Simulation summary

1. non-crystalline In–Ga–Zn oxide with [In]:[Ga]:[Zn] = 3:2:1, In atom (bonded to 5 O; to 6 O without the defect; 2.88 Å from the defect) at an O vacancy holding two H (charge 0; as two H on metals; the missing O was bonded to 2 In and 2 Ga; nearest metals Ga at 1.6 Å, Ga at 1.9 Å, In at 2.9 Å, In at 3.4 Å and In at 3.5 Å): HSE06 on r2SCAN geometries (remark: such values missed their lab check, which had only other elements; a learned potential made the glass; includes a lasting rearrangement of the glass) ¹¹⁵In quadrupole coupling C_Q (eQV_zz/h) -200 MHz